{"formula": "sapphire (Al2O3)", "case": "oxygen-site fluorine neighboring oxygen-site fluorine, charge +1, spin 1/2, about C2 symmetry, nucleus: O with 4 Al at 1.86 to 2.03 Å, 1.86 Å from the atom with the most spin, mean of 2 alike", "xc": "hybrid DFT (HSE06)", "remark": "this charge is never the stable one", "isotropic ¹⁷O hyperfine constant A_iso [MHz]": -64.2, "anisotropic part b of the ¹⁷O hyperfine interaction (A∥ = a_iso + 2b) [MHz]": -4.20, "CQ(¹⁷O) [MHz]": 2.72, "η": 0.46, "spin-up minus spin-down electron count in the atom's Voronoi cell [electrons]": 0.036, "local s-channel spin population (PAW-sphere projection) [electrons]": 0.007}
{"formula": "monoclinic HfO2", "case": "hydrogen interstitial neighboring hafnium-site tungsten, charge -1, spin 1, about C1 symmetry, nucleus: O with 2 Hf at 2.02 to 2.10 Å, 1 W at 2.04 Å and 1 H at 2.13 Å, 2.04 Å from the atom with the most spin", "xc": "DD-PBE0 on HSE06 geometries", "isotropic ¹⁷O hyperfine constant A_iso [MHz]": 2.21, "anisotropic part b of the ¹⁷O hyperfine interaction (A∥ = a_iso + 2b) [MHz]": -2.46, "CQ(¹⁷O) [MHz]": -2.99, "spin-up minus spin-down electron count in the atom's Voronoi cell [electrons]": 0.057}
{"formula": "monoclinic ZrO2", "sg": "No. 14", "case": "zirconium-site yttrium neighboring zirconium-site germanium, charge 0, spin 1/2, about C1 symmetry, nucleus: O with 3 Zr at 2.05 to 2.17 Å, 2.74 Å from the atom with the most spin", "xc": "PBEsol on HSE06 geometries", "remark": "a lower, rearranged state exists", "isotropic ¹⁷O hyperfine constant A_iso [MHz]": -2.19, "anisotropic part b of the ¹⁷O hyperfine interaction (A∥ = a_iso + 2b) [MHz]": -4.60, "CQ(¹⁷O) [MHz]": -0.48, "spin-up minus spin-down electron count in the atom's Voronoi cell [electrons]": 0.028}
{"formula": "rutile TiO2", "sg": "No. 136", "case": "titanium-site nickel, charge -1, spin 1/2, about C2h symmetry, nucleus: O with 2 Ti at 1.87 to 2.02 Å and 1 Ni at 1.91 Å, 1.91 Å from the atom with the most spin, mean of 4 alike", "xc": "PBEsol on HSE06 geometries", "isotropic ¹⁷O hyperfine constant A_iso [MHz]": -10.2, "anisotropic part b of the ¹⁷O hyperfine interaction (A∥ = a_iso + 2b) [MHz]": -0.40, "CQ(¹⁷O) [MHz]": -5.44, "spin-up minus spin-down electron count in the atom's Voronoi cell [electrons]": -0.002}
{"formula": "rutile GeO2", "sg": "No. 136", "case": "germanium-site copper, charge +1, spin 2, about C2v symmetry, nucleus: O with 2 Ge at 1.86 Å and 1 Cu at 1.94 Å, 1.94 Å from the atom with the most spin, mean of 2 alike", "xc": "PBEsol on HSE06 geometries", "remark": "not a gapped ground state in this method", "isotropic ¹⁷O hyperfine constant A_iso [MHz]": -20.7, "anisotropic part b of the ¹⁷O hyperfine interaction (A∥ = a_iso + 2b) [MHz]": -4.78, "CQ(¹⁷O) [MHz]": 7.79, "spin-up minus spin-down electron count in the atom's Voronoi cell [electrons]": 0.161}
{"formula": "MgO", "sg": "Fm-3m", "case": "N on O's site next to a vacancy of O, charge +2, spin 1/2, about C2 symmetry, nucleus: O with 6 Mg at 2.06 to 2.18 Å, 2.89 Å from the atom with the most spin, mean of 2 alike", "xc": "DD-PBE0 on HSE06 geometries", "isotropic ¹⁷O hyperfine constant A_iso [MHz]": -5.90, "anisotropic part b of the ¹⁷O hyperfine interaction (A∥ = a_iso + 2b) [MHz]": -4.16, "CQ(¹⁷O) [MHz]": -0.71, "spin-up minus spin-down electron count in the atom's Voronoi cell [electrons]": 0.021}
{"formula": "HfZrO4", "sg": "Pc", "case": "Al on Hf's site next to Y on Hf's site, polar orthorhombic phase, Hf and Zr in alternate (001) planes, charge -1, spin 1/2, about C1 symmetry, nucleus: O with 1 Zr at 2.06 Å, 1 Hf at 2.10 Å and 1 Y at 2.14 Å, 2.92 Å from the atom with the most spin", "xc": "r²SCAN on HSE06 geometries", "remark": "this charge is never the stable one; in a test radical the isotropic part was over 25% off the all-electron value", "isotropic ¹⁷O hyperfine constant A_iso [MHz]": -5.47, "anisotropic part b of the ¹⁷O hyperfine interaction (A∥ = a_iso + 2b) [MHz]": -4.47}
{"formula": "low quartz (SiO2)", "case": "lithium interstitial neighboring silicon-site magnesium, charge 0, spin 1/2, about C1 symmetry, nucleus: O with 2 Si at 1.60 to 1.63 Å, 2.53 Å from the atom with the most spin", "xc": "hybrid DFT (HSE06)", "isotropic ¹⁷O hyperfine constant A_iso [MHz]": -9.42, "anisotropic part b of the ¹⁷O hyperfine interaction (A∥ = a_iso + 2b) [MHz]": -9.68, "CQ(¹⁷O) [MHz]": -4.92, "η": 0.17, "spin-up minus spin-down electron count in the atom's Voronoi cell [electrons]": 0.050, "local s-channel spin population (PAW-sphere projection) [electrons]": 0.002}
{"formula": "beta-Ga2O3", "case": "gallium-site zinc neighboring gallium-site magnesium, charge 0, spin 1, on the Ga site with 4 O at a mean 1.84 Å and the Ga site with 6 O at a mean 2.00 Å, about C1 symmetry, nucleus: O with 2 Ga at 1.90 to 2.06 Å and 1 Zn at 2.01 Å, 3.15 Å from the atom with the most spin", "xc": "hybrid DFT (HSE06)", "remark": "the ground state is unsure", "isotropic ¹⁷O hyperfine constant A_iso [MHz]": -32.9, "anisotropic part b of the ¹⁷O hyperfine interaction (A∥ = a_iso + 2b) [MHz]": -56.9, "CQ(¹⁷O) [MHz]": -10.1, "η": 0.28, "spin-up minus spin-down electron count in the atom's Voronoi cell [electrons]": 0.732, "local s-channel spin population (PAW-sphere projection) [electrons]": 0.013}